Computed values

At the r2SCAN level, LuAlO$_3$ (LuAP) (P2$_1$/m) shows a formation enthalpy of -3.60 eV/atom.

At the HSE06 level, Ta$_4$Pt$_3$ (P6/mmm) (remark: doubtful: it includes the strain energy of another functional's geometry) shows a formation enthalpy of -0.61 eV/atom.

According to r2SCAN, CaZnSSe (P$\bar{4}$m2) has a formation enthalpy of -1.41 eV/atom.

According to r2SCAN, Mo$_2$Co$_3$Pt (P$\bar{6}$m2) has a formation enthalpy of 0.18 eV/atom.